Simulation summary

We ran PBEsol on As-site Te (next to 2 Ga and 2 In) in InGa5P4As2 [Pm, #6] (1/4 substitution) and found that its calculated largest eigenvalue gap in the neighborhood of the Fermi level is 0.634 eV and its calculated HOMO-LUMO energy gap ΔE_HL is 0.000 eV. When O-site H in paratellurite (tellurium dioxide) (1/16 substitution) is calculated with PBEsol, the net μ_spin per cell is 1 μ_B and the maximum site-projected spin moment is 0.119 μ_B. When Ru7CuAl6 [P4/mmm] is calculated with vdW-DF-cx, the N(E) within ~0.4 eV of E_F is 0.895 states/eV per atom. When Al3BAs4 [Cm, #8] is calculated with r2SCAN, the bulk modulus B_0 is 85 GPa. We ran r2SCAN on Ti substituting for Zr in CaY2ZrP4 [P2/m] (1 in 4) and found that its substitution energy E_sub is 1.4 eV. We ran DSH on B-site Zn in AlBNP [P3m1, #156] (1/9 substitution) and found that its calculated HOMO-LUMO energy gap ΔE_HL is 0.000 eV. We ran HSE06 on the (100) surface plane of ScZrS [P4/nmm, #129] (9.0 Å thick film) and found that its calculated E_gap is 0.0 eV. We ran HSE06 on the (001) surface plane of YIr4Ga6 [I-42m, #121] (4.6 Å thick film) and found that its calculated E_gap is 0.0 eV.